First-principles data

We ran PBEsol on ScZr3N4 (Pm-3m) and found that its density is 6.69 g/cm^3, its energy relative to the most stable decomposition products is 0 meV atom⁻¹ and its N(EF) is 0.28 per eV per atom. We ran r2SCAN on LaCeN2 (R-3m) and found that its density is 7.35 g/cm^3, its energy relative to the most stable decomposition products is -4 meV atom⁻¹, its cohesion energy is 5.99 eV/atom and its N(EF) is 0.57 per eV per atom. We ran r2SCAN on Ti₄NbGe₃ (I4/mcm) and found that its density is 6.47 g/cm^3, its energy relative to the most stable decomposition products is 40 meV atom⁻¹, its cohesion energy is 5.28 eV/atom and its N(EF) is 0.67 per eV per atom. We ran r2SCAN on Mg₂CdTe₃ (Cc) and found that its density is 4.39 g/cm^3, its energy relative to the most stable decomposition products is 2 meV atom⁻¹ and its cohesion energy is 2.78 eV/atom.